wurtzite gallium(III) phosphide [#186], substitutional carbon on the phosphorus site / r²SCAN with HSE06 band edges / (0/−) acceptor level above the valence band: 0.06 eV / (0/−) acceptor level below the conduction band: 2.11 eV; vs measured: GaP (zincblende, F-43m): defect level above the valence band 0.0543 eV (for C, shallow acceptor, P site), defect level above the valence band 0.0543 eV (for C, acceptor, P site)
InAl3P4 [#215], phosphorus on the aluminum site / HSE06 / (2+/+) double donor level above the valence band: 1.26 eV / (2+/+) double donor level below the conduction band: 1.14 eV / (+/0) donor level above the valence band: 1.56 eV / (+/0) donor level below the conduction band: 0.85 eV / (0/−) acceptor level above the valence band: 2.03 eV / (0/−) acceptor level below the conduction band: 0.38 eV
dibarium titanate [#14], oxygen monovacancy, 4e Wyckoff site, (x, y, z) = (0.33, 0.24, 0.81) / HSE06 / zero-phonon line (ZPL) for hole capture at q = +1: 3.45 eV / structural relaxation energy after a defect of charge +1 captures a hole: 1.90 eV / ⟨ħω⟩ (h⁺ capture, initial q = +1): 32 meV / lower bound on the HR factor for hole capture at charge +1: 59.1 / classical barrier for nonradiative hole capture in charge state +1: 0.31 eV / luminescence peak if a centre of charge +1 captures a hole radiatively: 1.54 eV
tetragonal AGS, silver monovacancy / r²SCAN with HSE06 band edges / (0/−) acceptor level above the valence band: 0.11 eV / (0/−) acceptor level below the conduction band: 2.14 eV
Y5Mo2O12 [#5], paired Mo-on-Y and Y-on-Mo antisites, charge: 0 / r²SCAN+U / close anti-site pair energy: 2.46 eV
cobalt(II) orthoborate (010) surface [#58], O-terminated, with half a plane of B, 2 O and 3 Co beneath, from the bulk band edges / r²SCAN+U / electron affinity (EA): 4.87 eV
wurtzite-derived cadmium germanium nitride, substitutional aluminum on the germanium site / HSE06 (remark: further charges may be stable) / (0/−) acceptor level above the valence band: 0.53 eV / (0/−) acceptor level below the conduction band: 1.73 eV
CePdTl (10-11) surface [#189], Tl-terminated, with Ce beneath / r2SCAN / WF: 3.24 eV
CeB2O4Cl (001) surface [#2], Cl-terminated, with Ce beneath / r²SCAN+U / μ_loc (topmost Ce atoms): 0.95 μ_B
molybdenum sulfoselenide [#187], substitutional rhenium on the molybdenum site, Wyckoff 1d, x = 1/3, y = 2/3, z = 0.5 / r²SCAN+rVV10 with HSE06 band edges (remark: further charges may be stable) / (+/0) donor level above the valence band: 0.93 eV / (+/0) donor level below the conduction band: 0.06 eV
θ-Al2O3 [C2/m], Mg on Al's site next to a vacancy of Al / r2SCAN (remark: Mg_Al–v_Al(-3) may not be converged; Mg_Al–v_Al can rearrange into a lower defect) / pairing energy ((Mg_Al–V_Al)[3−] from Mg_Al[−] + V_Al[2−], > 0 is attractive): -0.54 eV
PtOF2 [#29], substitutional sulfur on the fluorine site, site 4a: 0.16 0.73 0.17 / r²SCAN+rVV10 with HSE06 band edges / unpaired-spin count for q = +1: 0.00 / unpaired-spin count for q = 0: 1